Formula & Symmetry & Functional & Remark & Result & experimental value \\
\hline
trirutile zinc antimonate & - & DFT (r2SCAN) & - & phononic thermal conductivity κ$_{ph}$ parallel to the crystallographic a axis at room temperature from the BTE at the r2SCAN level 19.05 W/(m·K); lattice thermal conductivity along the b axis at room temperature (BTE, r2SCAN) 19.05 W/(m·K); r2SCAN BTE lattice thermal conductivity along c at room temperature 20.03 W/(m·K); phonon mean free path at which the normalized cumulative κ$_{L}$ reaches 0.5 (BTE with r2SCAN, T = 300 K) 70.8 nm; isotopically pure average lattice thermal conductivity at room temperature (r2SCAN, BTE) 19.82 W/(m·K); r2SCAN BTE 4ph share of heat-carrying phonon scattering at room temperature 5.6 % & - \\
tantala (Ta$_{2}$O$_{5}$) & Pmmn, No. 59 & DFT (r2SCAN) & - & phononic thermal conductivity κ$_{ph}$ parallel to the crystallographic a axis at room temperature from the BTE at the r2SCAN level 10.19 W/(m·K); lattice thermal conductivity along the b axis at room temperature (BTE, r2SCAN) 4.77 W/(m·K); r2SCAN BTE lattice thermal conductivity along c at room temperature 17.51 W/(m·K); phonon mean free path at which the normalized cumulative κ$_{L}$ reaches 0.5 (BTE with r2SCAN, T = 300 K) 15.6 nm; isotopically pure average lattice thermal conductivity at room temperature (r2SCAN, BTE) 10.83 W/(m·K); r2SCAN BTE 4ph share of heat-carrying phonon scattering at room temperature 10.4 % & Ta2O5 (phase not stated): thermal conductivity 0.2 W/(m K) (thin film coating, photothermal displacement), thermal conductivity 0.12 W/(m K) (cross-plane, 0.5-2.0 um sputtered film on silicon) \\
chalcopyrite lithium gallium telluride & - & r2SCAN+rVV10 & - & phononic thermal conductivity κ$_{ph}$ parallel to the crystallographic a axis at room temperature from the BTE at the r2SCAN level 5.28 W/(m·K); lattice thermal conductivity along the b axis at room temperature (BTE, r2SCAN) 5.28 W/(m·K); r2SCAN BTE lattice thermal conductivity along c at room temperature 7.19 W/(m·K); phonon mean free path at which the normalized cumulative κ$_{L}$ reaches 0.5 (BTE with r2SCAN, T = 300 K) 104.6 nm; isotopically pure average lattice thermal conductivity at room temperature (r2SCAN, BTE) 6.09 W/(m·K); r2SCAN BTE 4ph share of heat-carrying phonon scattering at room temperature 19.6 % & - \\
Ba$_{4}$SiP$_{4}$ & P$\bar{4}$3n, No. 218 & r2SCAN+rVV10 & - & phononic thermal conductivity κ$_{ph}$ parallel to the crystallographic a axis at room temperature from the BTE at the r2SCAN level 2.42 W/(m·K); lattice thermal conductivity along the b axis at room temperature (BTE, r2SCAN) 2.42 W/(m·K); r2SCAN BTE lattice thermal conductivity along c at room temperature 2.42 W/(m·K); phonon mean free path at which the normalized cumulative κ$_{L}$ reaches 0.5 (BTE with r2SCAN, T = 300 K) 97.8 nm; isotopically pure average lattice thermal conductivity at room temperature (r2SCAN, BTE) 2.42 W/(m·K); r2SCAN BTE 4ph share of heat-carrying phonon scattering at room temperature 4.6 % & - \\
Be$_{2}$CaAs$_{2}$ & P$\bar{3}$m1, No. 164 & DFT (r2SCAN) & - & phononic thermal conductivity κ$_{ph}$ parallel to the crystallographic a axis at room temperature from the BTE at the r2SCAN level 30.90 W/(m·K); lattice thermal conductivity along the b axis at room temperature (BTE, r2SCAN) 30.90 W/(m·K); r2SCAN BTE lattice thermal conductivity along c at room temperature 15.62 W/(m·K); phonon mean free path at which the normalized cumulative κ$_{L}$ reaches 0.5 (BTE with r2SCAN, T = 300 K) 51.0 nm; isotopically pure average lattice thermal conductivity at room temperature (r2SCAN, BTE) 26.18 W/(m·K); r2SCAN BTE 4ph share of heat-carrying phonon scattering at room temperature 12.4 % & - \\
Be$_{4}$TeO$_{7}$ & F$\bar{4}$3m, No. 216 & DFT (r2SCAN) & - & phononic thermal conductivity κ$_{ph}$ parallel to the crystallographic a axis at room temperature from the BTE at the r2SCAN level 68.00 W/(m·K); lattice thermal conductivity along the b axis at room temperature (BTE, r2SCAN) 68.00 W/(m·K); r2SCAN BTE lattice thermal conductivity along c at room temperature 68.00 W/(m·K); phonon mean free path at which the normalized cumulative κ$_{L}$ reaches 0.5 (BTE with r2SCAN, T = 300 K) 151.3 nm; isotopically pure average lattice thermal conductivity at room temperature (r2SCAN, BTE) 71.79 W/(m·K); r2SCAN BTE 4ph share of heat-carrying phonon scattering at room temperature 3.7 % & - \\
Ga$_{8}$O$_{18}$B$_{4}$ & Cm, No. 8 & DFT (r2SCAN) & - & phononic thermal conductivity κ$_{ph}$ parallel to the crystallographic a axis at room temperature from the BTE at the r2SCAN level 4.73 W/(m·K); lattice thermal conductivity along the b axis at room temperature (BTE, r2SCAN) 7.26 W/(m·K); r2SCAN BTE lattice thermal conductivity along c at room temperature 4.36 W/(m·K); phonon mean free path at which the normalized cumulative κ$_{L}$ reaches 0.5 (BTE with r2SCAN, T = 300 K) 52.8 nm; isotopically pure average lattice thermal conductivity at room temperature (r2SCAN, BTE) 5.36 W/(m·K); r2SCAN BTE 4ph share of heat-carrying phonon scattering at room temperature 7.3 % & - \\
inverse trirutile Mn$_{2}$TeO$_{6}$ & P4$_{2}$/mnm, No. 136 & DFT (r2SCAN) & without scattering by spins & phononic thermal conductivity κ$_{ph}$ parallel to the crystallographic a axis at room temperature from the BTE at the r2SCAN level 11.06 W/(m·K); lattice thermal conductivity along the b axis at room temperature (BTE, r2SCAN) 11.06 W/(m·K); r2SCAN BTE lattice thermal conductivity along c at room temperature 15.93 W/(m·K); isotopically pure average lattice thermal conductivity at room temperature (r2SCAN, BTE) 12.87 W/(m·K); r2SCAN-BTE phonon thermal conductivity at room temperature, maximised over all directions 15.93 W/(m·K) & - \\
orthorhombic CaHfO3 & Pnma & DFT (r2SCAN) & - & phononic thermal conductivity κ$_{ph}$ parallel to the crystallographic a axis at room temperature from the BTE at the r2SCAN level 4.45 W/(m·K); lattice thermal conductivity along the b axis at room temperature (BTE, r2SCAN) 5.03 W/(m·K); r2SCAN BTE lattice thermal conductivity along c at room temperature 5.24 W/(m·K); phonon mean free path at which the normalized cumulative κ$_{L}$ reaches 0.5 (BTE with r2SCAN, T = 300 K) 31.1 nm; isotopically pure average lattice thermal conductivity at room temperature (r2SCAN, BTE) 4.94 W/(m·K); r2SCAN BTE 4ph share of heat-carrying phonon scattering at room temperature 10.1 % & - \\
In$_{2}$TeS$_{2}$ & I4$_{1}$md, No. 109 & r2SCAN+rVV10 & - & phononic thermal conductivity κ$_{ph}$ parallel to the crystallographic a axis at room temperature from the BTE at the r2SCAN level 1.73 W/(m·K); lattice thermal conductivity along the b axis at room temperature (BTE, r2SCAN) 1.73 W/(m·K); r2SCAN BTE lattice thermal conductivity along c at room temperature 1.80 W/(m·K); phonon mean free path at which the normalized cumulative κ$_{L}$ reaches 0.5 (BTE with r2SCAN, T = 300 K) 47.3 nm; isotopically pure average lattice thermal conductivity at room temperature (r2SCAN, BTE) 1.76 W/(m·K); r2SCAN BTE 4ph share of heat-carrying phonon scattering at room temperature 20.3 % & - \\
AgMg2GaS4 & I-42m & DFT (r2SCAN) & - & phononic thermal conductivity κ$_{ph}$ parallel to the crystallographic a axis at room temperature from the BTE at the r2SCAN level 3.68 W/(m·K); lattice thermal conductivity along the b axis at room temperature (BTE, r2SCAN) 3.68 W/(m·K); r2SCAN BTE lattice thermal conductivity along c at room temperature 3.19 W/(m·K); phonon mean free path at which the normalized cumulative κ$_{L}$ reaches 0.5 (BTE with r2SCAN, T = 300 K) 49.6 nm; isotopically pure average lattice thermal conductivity at room temperature (r2SCAN, BTE) 3.56 W/(m·K); Γ$_{4ph}$/Γ$_{total}$ of heat-carrying phonons (r2SCAN, 300 K) 21.3 % & - \\
tristrontium aluminate (Sr$_{3}$Al$_{2}$O$_{6}$) & I4/mmm, No. 139 & DFT (r2SCAN) & - & phononic thermal conductivity κ$_{ph}$ parallel to the crystallographic a axis at room temperature from the BTE at the r2SCAN level 10.19 W/(m·K); lattice thermal conductivity along the b axis at room temperature (BTE, r2SCAN) 10.19 W/(m·K); r2SCAN BTE lattice thermal conductivity along c at room temperature 6.32 W/(m·K); phonon mean free path at which the normalized cumulative κ$_{L}$ reaches 0.5 (BTE with r2SCAN, T = 300 K) 19.8 nm; isotopically pure average lattice thermal conductivity at room temperature (r2SCAN, BTE) 8.93 W/(m·K); r2SCAN BTE 4ph share of heat-carrying phonon scattering at room temperature 4.6 % & - \\
FeGd$_{3}$O$_{6}$ & Cmc2$_{1}$, No. 36 & DFT (r2SCAN) & without scattering by spins & phononic thermal conductivity κ$_{ph}$ parallel to the crystallographic a axis at room temperature from the BTE at the r2SCAN level 4.38 W/(m·K); lattice thermal conductivity along the b axis at room temperature (BTE, r2SCAN) 3.73 W/(m·K); r2SCAN BTE lattice thermal conductivity along c at room temperature 5.95 W/(m·K); isotopically pure average lattice thermal conductivity at room temperature (r2SCAN, BTE) 4.70 W/(m·K); r2SCAN-BTE phonon thermal conductivity at room temperature, maximised over all directions 5.95 W/(m·K) & - \\
Mg2SnSiAs4 & I-4 & DFT (r2SCAN) & - & phononic thermal conductivity κ$_{ph}$ parallel to the crystallographic a axis at room temperature from the BTE at the r2SCAN level 14.23 W/(m·K); lattice thermal conductivity along the b axis at room temperature (BTE, r2SCAN) 14.23 W/(m·K); r2SCAN BTE lattice thermal conductivity along c at room temperature 14.31 W/(m·K); phonon mean free path at which the normalized cumulative κ$_{L}$ reaches 0.5 (BTE with r2SCAN, T = 300 K) 223.1 nm; isotopically pure average lattice thermal conductivity at room temperature (r2SCAN, BTE) 14.56 W/(m·K); r2SCAN BTE 4ph share of heat-carrying phonon scattering at room temperature 9.0 % & - \\
zircon-type tantalum borate & - & DFT (r2SCAN) & - & phononic thermal conductivity κ$_{ph}$ parallel to the crystallographic a axis at room temperature from the BTE at the r2SCAN level 43.12 W/(m·K); lattice thermal conductivity along the b axis at room temperature (BTE, r2SCAN) 43.12 W/(m·K); r2SCAN BTE lattice thermal conductivity along c at room temperature 51.90 W/(m·K); phonon mean free path at which the normalized cumulative κ$_{L}$ reaches 0.5 (BTE with r2SCAN, T = 300 K) 187.1 nm; isotopically pure average lattice thermal conductivity at room temperature (r2SCAN, BTE) 46.21 W/(m·K); r2SCAN BTE 4ph share of heat-carrying phonon scattering at room temperature 2.4 % & - \\
AlZn$_{2}$CuTe$_{4}$ & I$\bar{4}$2m, No. 121 & DFT (r2SCAN) & - & phononic thermal conductivity κ$_{ph}$ parallel to the crystallographic a axis at room temperature from the BTE at the r2SCAN level 11.32 W/(m·K); lattice thermal conductivity along the b axis at room temperature (BTE, r2SCAN) 11.32 W/(m·K); r2SCAN BTE lattice thermal conductivity along c at room temperature 11.20 W/(m·K); phonon mean free path at which the normalized cumulative κ$_{L}$ reaches 0.5 (BTE with r2SCAN, T = 300 K) 205.1 nm; isotopically pure average lattice thermal conductivity at room temperature (r2SCAN, BTE) 11.57 W/(m·K); r2SCAN BTE 4ph share of heat-carrying phonon scattering at room temperature 14.9 % & - \\
Ti$_{2}$PbO$_{6}$ & C2/m, No. 12 & DFT (r2SCAN) & - & phononic thermal conductivity κ$_{ph}$ parallel to the crystallographic a axis at room temperature from the BTE at the r2SCAN level 4.91 W/(m·K); lattice thermal conductivity along the b axis at room temperature (BTE, r2SCAN) 7.17 W/(m·K); r2SCAN BTE lattice thermal conductivity along c at room temperature 5.17 W/(m·K); phonon mean free path at which the normalized cumulative κ$_{L}$ reaches 0.5 (BTE with r2SCAN, T = 300 K) 21.9 nm; isotopically pure average lattice thermal conductivity at room temperature (r2SCAN, BTE) 5.72 W/(m·K); r2SCAN BTE 4ph share of heat-carrying phonon scattering at room temperature 6.1 % & - \\
Be$_{2}$CdSe$_{3}$ & Cc, No. 9 & DFT (r2SCAN) & - & phononic thermal conductivity κ$_{ph}$ parallel to the crystallographic a axis at room temperature from the BTE at the r2SCAN level 8.67 W/(m·K); lattice thermal conductivity along the b axis at room temperature (BTE, r2SCAN) 7.91 W/(m·K); r2SCAN BTE lattice thermal conductivity along c at room temperature 8.15 W/(m·K); phonon mean free path at which the normalized cumulative κ$_{L}$ reaches 0.5 (BTE with r2SCAN, T = 300 K) 225.2 nm; isotopically pure average lattice thermal conductivity at room temperature (r2SCAN, BTE) 8.54 W/(m·K); r2SCAN BTE 4ph share of heat-carrying phonon scattering at room temperature 7.8 % & - \\
lead diselenide (PbSe$_{2}$) & Fd$\bar{3}$m, No. 227 & DFT (r2SCAN) & without scattering by electrons & phononic thermal conductivity κ$_{ph}$ parallel to the crystallographic a axis at room temperature from the BTE at the r2SCAN level 1.22 W/(m·K); lattice thermal conductivity along the b axis at room temperature (BTE, r2SCAN) 1.22 W/(m·K); r2SCAN BTE lattice thermal conductivity along c at room temperature 1.22 W/(m·K); isotopically pure average lattice thermal conductivity at room temperature (r2SCAN, BTE) 1.23 W/(m·K); r2SCAN-BTE phonon thermal conductivity at room temperature, maximised over all directions 1.22 W/(m·K) & - \\
orthorhombic YMO & - & DFT (r2SCAN) & without scattering by spins & phononic thermal conductivity κ$_{ph}$ parallel to the crystallographic a axis at room temperature from the BTE at the r2SCAN level 4.97 W/(m·K); lattice thermal conductivity along the b axis at room temperature (BTE, r2SCAN) 6.94 W/(m·K); r2SCAN BTE lattice thermal conductivity along c at room temperature 5.97 W/(m·K); isotopically pure average lattice thermal conductivity at room temperature (r2SCAN, BTE) 5.97 W/(m·K); r2SCAN-BTE phonon thermal conductivity at room temperature, maximised over all directions 6.94 W/(m·K) & - \\
Mg3NiO4 & Pm-3m & DFT (r2SCAN) & without scattering by spins & phononic thermal conductivity κ$_{ph}$ parallel to the crystallographic a axis at room temperature from the BTE at the r2SCAN level 39.43 W/(m·K); lattice thermal conductivity along the b axis at room temperature (BTE, r2SCAN) 39.43 W/(m·K); r2SCAN BTE lattice thermal conductivity along c at room temperature 39.43 W/(m·K); isotopically pure average lattice thermal conductivity at room temperature (r2SCAN, BTE) 41.73 W/(m·K); r2SCAN-BTE phonon thermal conductivity at room temperature, maximised over all directions 39.43 W/(m·K) & - \\
MgCd2ZnO4 & Imma & DFT (r2SCAN) & - & phononic thermal conductivity κ$_{ph}$ parallel to the crystallographic a axis at room temperature from the BTE at the r2SCAN level 5.31 W/(m·K); lattice thermal conductivity along the b axis at room temperature (BTE, r2SCAN) 4.93 W/(m·K); r2SCAN BTE lattice thermal conductivity along c at room temperature 4.70 W/(m·K); phonon mean free path at which the normalized cumulative κ$_{L}$ reaches 0.5 (BTE with r2SCAN, T = 300 K) 41.2 nm; isotopically pure average lattice thermal conductivity at room temperature (r2SCAN, BTE) 5.01 W/(m·K); r2SCAN BTE 4ph share of heat-carrying phonon scattering at room temperature 11.4 % & - \\
Ba$_{3}$RhC$_{3}$N$_{3}$ & P6$_{3}$/m, No. 176 & DFT (r2SCAN) & - & phononic thermal conductivity κ$_{ph}$ parallel to the crystallographic a axis at room temperature from the BTE at the r2SCAN level 1.48 W/(m·K); lattice thermal conductivity along the b axis at room temperature (BTE, r2SCAN) 1.48 W/(m·K); r2SCAN BTE lattice thermal conductivity along c at room temperature 2.59 W/(m·K); phonon mean free path at which the normalized cumulative κ$_{L}$ reaches 0.5 (BTE with r2SCAN, T = 300 K) 33.1 nm; isotopically pure average lattice thermal conductivity at room temperature (r2SCAN, BTE) 1.85 W/(m·K); r2SCAN BTE 4ph share of heat-carrying phonon scattering at room temperature 31.0 % & - \\
CsAsTeO$_{6}$ & P312, No. 149 & DFT (r2SCAN) & - & phononic thermal conductivity κ$_{ph}$ parallel to the crystallographic a axis at room temperature from the BTE at the r2SCAN level 8.69 W/(m·K); lattice thermal conductivity along the b axis at room temperature (BTE, r2SCAN) 8.69 W/(m·K); r2SCAN BTE lattice thermal conductivity along c at room temperature 1.22 W/(m·K); phonon mean free path at which the normalized cumulative κ$_{L}$ reaches 0.5 (BTE with r2SCAN, T = 300 K) 19.6 nm; isotopically pure average lattice thermal conductivity at room temperature (r2SCAN, BTE) 6.27 W/(m·K); r2SCAN BTE 4ph share of heat-carrying phonon scattering at room temperature 8.5 % & - \\